DFT (PBEsol) predicts that SrMgAg5 (I-4m2) has a lowest optical phonon at the zone centre (negative if imaginary) of 66.68 cm⁻¹.
PET-MAD-S 1.6 (machine-learned potential) predicts that the Rh-Pd-In compound RhPd$_{2}$In$_{6}$ (P$\bar{3}$m1) has a lowest optical phonon at the zone centre (negative if imaginary) of 38.95 cm⁻¹.
PET-OMat-S (machine-learned potential) predicts that Cs2AgIrCl6 (Fm-3m) has a lowest optical phonon at the zone centre (negative if imaginary) of 38.92 cm⁻¹.
DFT (PBEsol) gives the chromium platinum boride Cr$_{2}$Pt$_{6}$B (Fm$\bar{3}$m) a lowest optical phonon at the zone centre (negative if imaginary) of 58.67 cm⁻¹.
DFT (PBEsol) predicts that the La-Co-Zn compound LaCoZn (P$\bar{6}$2m) has a lowest optical phonon at the zone centre (negative if imaginary) of 63.83 cm⁻¹.
PET-OMat-S (machine-learned potential) predicts that the Pd-Au-Sn compound PdAu$_{3}$Sn$_{6}$ (P3m1) has a lowest optical phonon at the zone centre (negative if imaginary) of 21.93 cm⁻¹.
DFT (PBEsol) gives the Mn-Co-Ni compound MnCo$_{4}$Ni$_{8}$ (C2/m) a lowest optical phonon at the zone centre (negative if imaginary) of 98.53 cm⁻¹.
MACE-MPA-0 (machine-learned potential) gives MgY5Sc4 (P4/mmm) a lowest optical phonon at the zone centre (negative if imaginary) of 43.47 cm⁻¹.
DFT (r2SCAN) predicts that the La-Ag-Zn compound LaAg$_{5}$Zn$_{7}$ (C2) has a lowest optical phonon at the zone centre (negative if imaginary) of -41.21 cm⁻¹.
SevenNet-0 (machine-learned potential) gives La2Zr2O5Te2 (I4/mmm) a lowest optical phonon at the zone centre (negative if imaginary) of 37.34 cm⁻¹.
DFT (PBEsol) gives the Fe-Co-Pt compound FeCo$_{4}$Pt$_{5}$ (Pmmm) a lowest optical phonon at the zone centre (negative if imaginary) of 50.77 cm⁻¹.
rVV10 gives KSnFBr2 (P21/m) a lowest optical phonon at the zone centre (negative if imaginary) of 37.01 cm⁻¹.
MACE-MPA-0 (machine-learned potential) predicts that the V-Ir compound VIr$_{8}$ (I4/mmm) has a lowest optical phonon at the zone centre (negative if imaginary) of 96.97 cm⁻¹.
DFT (PBEsol) predicts that CaBiO2I (Cmcm) has a lowest optical phonon at the zone centre (negative if imaginary) of 53.18 cm⁻¹.
SevenNet-0 (machine-learned potential) predicts that RbNbS3 (Cmc21) has a lowest optical phonon at the zone centre (negative if imaginary) of 22.00 cm⁻¹.
DFT (LDA) gives the Ti-Ag-Al compound Ti$_{2}$AgAl$_{3}$ (Cmmm) a lowest optical phonon at the zone centre (negative if imaginary) of 117.5 cm⁻¹.
DFT (PBEsol) gives ZrTiFe2 (P4/mmm) a lowest optical phonon at the zone centre (negative if imaginary) of 118.1 cm⁻¹.
PET-OMAD-S+D3(BJ) (machine-learned potential) predicts that ordered HfS$_{0.5}$Se$_{1.5}$ (Pmn2$_{1}$) has a lowest optical phonon at the zone centre (negative if imaginary) of 25.25 cm⁻¹.
PET-MAD-S 1.6 (machine-learned potential) gives the Sc-Ru-Zn compound Sc$_{2}$RuZn$_{2}$ (I4/mmm) (remark: doubtful: it relaxed to a cell whose proportions differ from the given one's by over 8%) a lowest optical phonon at the zone centre (negative if imaginary) of 106.3 cm⁻¹.
DFT (PBEsol) gives the vanadium carbide V$_{3}$C (Pmmn) a lowest optical phonon at the zone centre (negative if imaginary) of 131.1 cm⁻¹.
DFT (PBEsol) predicts that K3NbSe2Te2 (Fmm2) has a lowest optical phonon at the zone centre (negative if imaginary) of 46.94 cm⁻¹.
DFT (PBEsol) predicts that V4Mo5 (C2/m) has a lowest optical phonon at the zone centre (negative if imaginary) of 145.8 cm⁻¹.
EAM (force field) predicts that Co5Al (P-62m) has a lowest optical phonon at the zone centre (negative if imaginary) of 133.0 cm⁻¹.
DFT (PBEsol) predicts that the Ti-Nb-Co compound Ti$_{5}$NbCo$_{6}$ (Immm) has a lowest optical phonon at the zone centre (negative if imaginary) of 78.13 cm⁻¹.
SevenNet-0+D3(BJ) (machine-learned potential) gives ordered BiSbS$_{1.5}$Se$_{1.5}$ (Pmc2$_{1}$) a lowest optical phonon at the zone centre (negative if imaginary) of 24.92 cm⁻¹.
DFT (PBEsol) gives ordered InP$_{0.5}$Sb$_{0.5}$ (I$\bar{4}$2d) a lowest optical phonon at the zone centre (negative if imaginary) of 45.49 cm⁻¹.
DFT (PBEsol) gives ordered Ba$_{0.5}$Sr$_{0.5}$CuSi (P$\bar{3}$m1) a lowest optical phonon at the zone centre (negative if imaginary) of 69.60 cm⁻¹.
DFT (PBEsol) predicts that the Fe-Pd-Cu compound FePd$_{3}$Cu (Cmcm) has a lowest optical phonon at the zone centre (negative if imaginary) of 98.99 cm⁻¹.
SevenNet-l3i5+D3(BJ) (machine-learned potential) predicts that TaRhCuGa (F-43m) has a lowest optical phonon at the zone centre (negative if imaginary) of 124.9 cm⁻¹.
DFT (PBEsol) gives the Mo-Ni-Cu compound MoNi$_{2}$Cu (P4/mmm) a lowest optical phonon at the zone centre (negative if imaginary) of 147.7 cm⁻¹.
MEAM (force field) predicts that the Pt-Cu compound Pt$_{7}$Cu$_{4}$ (P$\bar{1}$) has a lowest optical phonon at the zone centre (negative if imaginary) of 63.19 cm⁻¹.
PET-OMat-S (machine-learned potential) predicts that ScRu2CoGa4 (R-3m) has a lowest optical phonon at the zone centre (negative if imaginary) of 87.64 cm⁻¹.